Computed values

r2SCAN-D4//ωB97X-D3(BJ) gives the gas-phase dissociative ionization e⁻ + RhCp(CO)(PH3) → Rh(CO)(PH3)⁺ + Cp + 2 e⁻ (remark: not checked against measurements; a ground state's spin is unsure) an E_th (thermochemical, 0 K) of 10.64 eV.
optB88-vdW//rev-vdW-DF2 gives atomic C adsorbed on Cu(111) (remark: the same calculation in rev-vdW-DF2 missed its lab check) an E_f (vs. CH₄(g), H₂(g)) of 3.91 eV.
r2SCAN + T-matrix and Boltzmann transport gives W on Ga's site in zinc-blende GaP (F-43m) (charge -1, no free-carrier scattering, 1e20 defects/cm³) (remark: this method missed its lab check on dopants that give free carriers; the defect's scattering is probably a little low) an average phonon-defect relaxation rate 1/τ at 0.5 THz, force-constant change only of 0.0027 ns⁻¹, an average phonon-defect relaxation rate 1/τ at 1 THz, force-constant change only of 0.039 ns⁻¹, an average phonon-defect relaxation rate 1/τ at 1.5 THz, force-constant change only of 0.20 ns⁻¹, an average phonon-defect relaxation rate 1/τ at 2 THz, force-constant change only of 1.2 ns⁻¹ and an average phonon-defect relaxation rate 1/τ at 3 THz, force-constant change only of 23 ns⁻¹.
rev-vdW-DF2//r2SCAN+rVV10 predicts that the etch step (*N)3SiF + HF(g) + H2O(g) → (*N)2SiF2 + *NH + H2O(g) (HF breaking the Si-N back bond, with H2O as the proton's relay) on amorphous Si3N4 with 4.3 F and 4.3 NH per nm² (at the Si that starts bonded to F at 1.58, N at 1.73, N at 1.77 and N at 1.80 Å, whose 1.77 Å bond breaks, 1.16 nm² cell) (remark: not checked against measurements; its edge-sharing tetrahedra may be unusually reactive; one patch of a glass that a learned potential made; one site of one small amorphous model; the surface is metastable, as it has a lower form) has a relative energy of the separated products (separated reactants = 0) of -0.67 eV and an energy of reaction from infinitely separated reactants to surface-bound products prior to desorption of -1.05 eV.
r2SCAN-D4//ωB97X-D3(BJ) gives the gas-phase dissociative ionization e⁻ + EtSH → C2H5 + SH⁺ + 2 e⁻ (parent molecule: ethanethiol) (remark: not checked against measurements) an E_th (thermochemical, 0 K) of 13.25 eV.
r2SCAN+rVV10+SOC predicts that mixed W/S divacancy in a suspended 2H-WS₂ monolayer (remark: such values missed their lab check) has a (-1/-2) level relative to the valence band maximum of 1.93 eV, a (-1/-2) level's depth below the conduction band minimum of -0.22 eV and an ε(-1/-2) vs. vacuum of -3.79 eV.
scalar-relativistic MP2 gives a neutral Ar atom interacting with a neutral Sn atom in vacuum (ΔE = E_pair − ΣE_atom, lowest electronic state identified) (remark: not checked against measurements) an interatomic potential at 2 Å of 3.636 eV, an interatomic potential at 2.2 Å of 1.706 eV, an interatomic potential at 2.4 Å of 0.764 eV, an interatomic potential at 2.6 Å of 0.305 eV, an interatomic potential at 2.8 Å of 0.087 eV and an interatomic potential at 3 Å of -0.010 eV.
DD-PBE0 on HSE06 geometries gives a vacancy of O next to a vacancy of O in HfZrO4 (Pc) (polar orthorhombic phase, Hf and Zr in alternate (001) planes, charge -1, spin 1/2, on the O site with 2 Hf and 2 Zr at a mean 2.19 Å and the O site with 2 Hf and 2 Zr at a mean 2.19 Å, about C1 symmetry, nucleus: Hf with 5 O at 2.03 to 2.21 Å, 3.31 Å from the atom with the most spin) (remark: this charge is never the stable one) a Voronoi atomic spin population ρ of 0.067 electrons.
TASK on r2SCAN geometries predicts that 4H-SiC:Bi (P63mc, [Bi] = 1.3×10²¹ cm⁻³, 2.78% of C sites) (periodic supercell, dopant charge state q = 0, h site next to 4 Si, undoped r2SCAN cell parameters, site point group 3m, SOC not included) (remark: not checked against measurements; another form is close in energy, and other methods may prefer it) has a change in energy on doping of the lowest component of the split majority-spin conduction band edge of -0.469 eV, a majority-spin spectral weight of the lowest CBM sublevel of 55 %, a shift of the second-lowest majority-spin component of the split CBM relative to the undoped CBM of 0.011 eV, a spectral weight of the second-lowest level into which the conduction band edge splits (majority spin) of 31 %, a shift on doping of the third-lowest level into which the conduction band edge splits (majority spin) of 1.039 eV and a spectral weight of the third-lowest level into which the conduction band edge splits (majority spin) of 7 %.
scalar-relativistic CCSD(T) predicts that an isolated pair of neutral O and Sn atoms (lowest electronic state found, relative to the separate atoms) (remark: not checked against measurements) has an interatomic potential at 0.2 Å of 7500.5 eV, an interatomic potential at 0.25 Å of 4631.6 eV, an interatomic potential at 0.3 Å of 3035.5 eV, an interatomic potential at 0.35 Å of 2102.8 eV, an interatomic potential at 0.4 Å of 1517.3 eV and an interatomic potential at 0.45 Å of 1113.0 eV.
r2SCAN with half a core hole predicts that an O atom (neighbours Zn at 1.98 Å (which has 4 O), In at 2.07 Å (4 O), Zn at 2.09 Å (4 O), Zn at 2.13 Å (4 O); 2.54 Å from the defect) at an O vacancy (charge +2; the missing O was bonded to 2 In and 2 Zn; nearest metals In at 2.5 Å, Zn at 2.6 Å, Zn at 2.6 Å, Zn at 2.6 Å and In at 2.7 Å) in amorphous In-Ga-Zn oxide (In:Ga:Zn = 5:1:6) (1 eV broadening, energy scale calibrated to ZnO's measured peak) (remark: such values missed their lab check; a learned potential made the glass) has an O K-edge onset energy (σ = 0.25 Mb) of 530.91 eV, a spectral centroid E_c of the oxygen K-edge absorption in the range 528 to 548 eV of 538.68 eV, a position of the 1st of 3 absorption peaks at the O K edge of 534.6 eV, a hν at the 2nd of 3 O K-edge absorption maxima of 537.3 eV and an energy of the 3rd of 3 peaks in the O K-edge XAS spectrum of 544.4 eV.
LAK on r2SCAN geometries gives an O atom (bonded to 1 In, 1 Ga and 1 Zn; 1.55 Å from the defect) at interstitial H (charge +1; as a hydroxyl; nearest metals Ga at 2.3 Å, Zn at 2.5 Å, In at 2.7 Å, Ga at 2.7 Å and Zn at 2.8 Å) in amorphous In-Ga-Zn-O (In:Ga:Zn = 2:1:1) (remark: such values missed their lab check; a learned potential made the glass; the sign means little, as η is near 1) a ¹⁷O quadrupolar coupling constant C_Q of -2.17 MHz.
LC-ωPBE-D3(BJ)/SMD//B3LYP-D4 predicts that the cleavage of the Ge-O bond in the Ge model cluster GeH₂(GeH₃)-OH by aqueous HF (3 additional explicit water molecules, 1 M etchant, associative mechanism) (remark: this method missed its lab check; the change with temperature is unreliable) has a base-10 logarithm of the per-bond Eyring rate in s⁻¹ at 80 °C and an etchant concentration of 1 mol L⁻¹ of 1.8.
rev-vdW-DF2 gives the reaction Ru(acac)2(CO)2* → Ru(acac)(CO)2* + acac* on Ru(0001) precovered with 1.9 acac per nm² (1.59 nm² cell, acac: acetylacetonate) (remark: a lower path may have been missed; DFT didn't follow the whole path) a d(Ru–O) at the transition state for the bond being cleaved of 2.26 angstrom, a ν_imag of the transition state (magnitude, slab frozen) of 119 1/cm, a net Bader charge of the adsorbate at the transition state of -1.42 e and a ZPE(TS) − ZPE(reactant state) of -0.07 eV.
HISS predicts that nitrogen substituting for oxygen in amorphous InGaZnO₄ generated with a cooling rate of 270 K/ps (in place of an O atom that was bonded to two Ga (1.83, 1.99 Å) and two In (2.21, 2.45 Å)) (remark: a learned potential made the glass; not checked against measurements, and a related check on crystals missed; a single hole may be bound too weakly; one site in one model; may include the glass's own relaxation) has a (+1/0) level's depth below the conduction band minimum of 1.62 eV, a (0/-1) level's depth below the conduction band minimum of 1.34 eV, a (+1/0) level relative to the valence band maximum of 1.56 eV and a (0/-1) level relative to the valence band maximum of 1.84 eV.
CCSD(T)//ωB97X-D3(BJ) predicts that the gas-phase dissociative ionization e⁻ + InEt2 → InEt + C2H5⁺ + 2 e⁻ (remark: not checked against measurements) has an E_th (thermochemical, 0 K) of 8.98 eV.
PBEsol + Boltzmann transport with a constant mean free path gives ditantalum silicide (I4/mcm) (r2SCAN-relaxed structure) (remark: the same calculation in r2SCAN missed its lab check) a Hall carrier concentration n_H at 295 K (from the magnitude of the mean R_H) of 1.68 ×10²² cm⁻³ and a 295 K Hall mobility per nm of MFP of 2.14 cm2/V·s.
r2SCAN+rVV10 predicts that the reaction Si-O + HBr → Si-Br + H-O of one molecule with one Si-O bond in phosphorus-doped oxide (PSG) with 1 P per 8 Si (Si₃₂P₄O₇₄ cell) (attack at the Si of one SiO4 unit, 1.62 Å bond taken as typical, leaving O shared by 2 Si with a bridging angle of 148°) (remark: not checked against measurements; the glass is a bond-switching model) has an insertion energy of the intact molecule from the gas phase to a site beside the bond in the empty glass of 0.94 eV.
LAK with a full core hole on r2SCAN geometries predicts that an O atom (of a hydroxyl; neighbours Zn at 2.11 Å (which has 4 O), In at 2.26 Å (6 O), In at 2.28 Å (5 O); H at 0.977 Å; 0.98 Å from the defect) at interstitial H (charge +1; as a hydroxyl; nearest metals In at 2.6 Å, In at 2.7 Å, Zn at 2.9 Å, In at 2.9 Å and In at 3.1 Å) in amorphous In-Ga-Zn-O (In:Ga:Zn = 3:1:1) (broadening = 1 eV, energy calibrated to expt. ZnO peak) (remark: not checked against measurements; a learned potential made the glass) has an O K-edge σ_abs at peak 1 of 4 of 1.28 Mb, a σ_peak (O K-edge, 2nd of 4 peaks) of 1.08 Mb, an O K-edge absorption cross section at the 3rd of 4 peaks of 0.51 Mb and an O K-edge XAS peak cross-section (peak 4 of 4) of 0.44 Mb.
RPBE//rev-vdW-DF2 gives CH₃CH₂CH₃* dissociation to CH₃CH₂CH₂* + H* at the (0001) surface of cobalt a saddle-point energy with respect to the gaseous reactant of 1.44 eV.
rev-vdW-DF2 predicts that dissociation of adsorbed SiBr₃ into SiBr₂* and Br* on Si-terminated TaSi₂(10-12) has a d(Br–Si) at the transition state for the bond being cleaved of 3.13 angstrom, a ν_imag of the transition state (magnitude, slab frozen) of 49 1/cm, a net Bader charge of the adsorbate at the transition state of -0.65 e and a ZPE(TS) − ZPE(reactant state) of -0.01 eV.
TASK gives an N vacancy near the interface of pseudomorphic Al0.25Ga0.75N on GaN(0001) (6.2 Å into the GaN from interface 2, the N face, (000-1), of GaN against Al0.25Ga0.75N, at a site bonded to 4 Ga) (remark: one site in one model; the same calculation in HSE06 missed its lab check) an effective electron correlation energy, U_eff, of the defect in charge state +2 of -0.18 eV, an effective electron correlation energy, U_eff, of the defect in charge state +1 of 2.81 eV and an effective electron correlation energy, U_eff, of the defect in charge state 0 of 0.03 eV.
CCSD(T)//ωB97X-D3(BJ) predicts that the gas-phase ion-pair formation e⁻ + CoHCl → CoH⁺ + Cl⁻ + e⁻ (remark: not checked against measurements) has an E_th (thermochemical, 0 K) of 8.49 eV.
transition-state theory on ωB97M-V//r2SCAN+rVV10 predicts that the reaction Zr(NMe2)4 → Zr(NMe2)3* + NMe2* (Zr(NMe2)4 = tetrakis(dimethylamido)zirconium) at a full inhibitor layer of (dimethylamino)trimethylsilane (bound by SiMe3(NMe2) + H* → SiC3H9* + C2H7N; 3.0 per nm²), less one molecule per cell, on hydroxylated monoclinic ZrO₂ (-111) surface with a bridging OH density of 4.5 nm⁻² (1.33 nm² slab cell, gas phase at 10 Pa) (remark: not checked against measurements; from a constrained structure, not a true saddle; other bonds change too; the product can fall back, so it assumes a further step that takes 1 s; with estimated vibrations) has a log10 of net reaction events per site per second at 150 °C, disregarding competing reactions of -4.0, a log10 of net reaction events per site per second at 250 °C, disregarding competing reactions of -4.8 and a log10 of net reaction events per site per second at 350 °C, disregarding competing reactions of -6.5.
ωB97X-D3(BJ) gives the transition structure for gas-phase silyl-group transfer between IrCl₃ and SiH₄ to form Ir(SiH₃)Cl₂ and HCl (step 2 of 2 along the triplet reaction coordinate) a H–Cl distance (bond formed in the reaction) of 1.64 angstrom and a Mayer bond order of the H–Cl bond formed in the reaction of 0.39.
optB88-vdW//rev-vdW-DF2 gives scission of surface-bound CHCC into surface-bound CHC and a carbon adatom on the Al/Sc termination of Al₃Sc(111) (remark: not checked against measurements; an adsorbed atom has sunk below the surface) a Δ_rE for separately adsorbed species of 0.02 eV.
CCSD(T) with measured sublimation enthalpies and rev-vdW-DF2's formation energy of the solid gives the reaction MoCl4(g) + 2 Si2H6(g) → MoSi2(s) + 2 SiCl2(g) + 6 H2(g) an enthalpy change of the reaction at 298 K of -2.99 eV.
ωB97M-V//PBE0-D3(BJ) gives the gas-phase reaction Nb(vinyl)Cl4 → NbCl4 + vinyl (remark: not checked against measurements) an enthalpy of bond dissociation at 298 K of 185.8 kJ mol⁻¹, a Δ_rG (298 K, 1 bar) of 134 kJ mol⁻¹, a Δ_rG (500 K, 1 bar) of 100 kJ mol⁻¹ and a Δ_rG (700 K, 1 bar) of 66 kJ mol⁻¹.
HSE gives an interstitial O₂ in amorphous InGaZnO_x (In:Ga:Zn = 1:1:2) (at a site next to a void, relaxing in charge state 0 to triplet O₂ with one O not bonded to any metal and the other bonded to Zn at 2.46 Å, Fermi level at the CBM, relative to O₂ gas) (remark: a learned potential made the glass; not checked against measurements, and a related check on crystals missed; without dispersion; one site in one model) a defect formation energy, q = 0 of 0.75 eV, a defect formation energy, q = -1 of 0.37 eV and a defect formation energy, q = -2 of 0.03 eV.
CCSD(T)//PBE0-D3(BJ) predicts that the gas-phase reaction [CdCl2]2 → 2 CdCl2 (remark: not checked against measurements) has a ΔH_298K of dissociation of 89.8 kJ mol⁻¹.
DLPNO-CCSD(T)/CBS//B3LYP-D4 plus ωB97M-V/SMD solvation predicts that the aqueous cleavage of the Si-O bond of Si(OH)2F-OSiH3 (a cluster model of SiO2) by NH2OH (by its O) (3 further explicit waters, etchant at 1 mol/L, associative path) (remark: this method missed its lab check) has an effective activation Gibbs energy at 25 °C (maximum rise above the lowest preceding minimum, reactants included) of 81.7 kJ mol⁻¹ and a base-10 logarithm of the per-bond Eyring rate in s⁻¹ at 25 °C and an etchant concentration of 1 mol L⁻¹ of -1.5.
scalar-relativistic r2SCAN predicts that a neutral In atom interacting with a neutral Te atom in vacuum (ΔE = E_pair − ΣE_atom, lowest electronic state identified) (remark: not checked against measurements) has an interatomic potential at 1.4 Å of 50.52 eV, an interatomic potential at 1.5 Å of 32.91 eV, an interatomic potential at 1.6 Å of 21.15 eV, an interatomic potential at 1.8 Å of 7.691 eV, an interatomic potential at 2 Å of 1.382 eV and an interatomic potential at 2.2 Å of -1.430 eV.